formula; symmetry; system; theory; remark; result
MgPtAl; Pnma; Al_i (q = 0) center, calculated in a cell of 24 atoms; r2SCAN+rVV10; -; electronic DOS in a window of about ±0.4 eV centered on the Fermi energy 0.304 states/eV per atom
Rb2P3; Fmmm; neutral P vacancy (site 1 of 2), 30-atom cell; HSE06; doubtful; calculated largest E_g near the Fermi energy 0.722 eV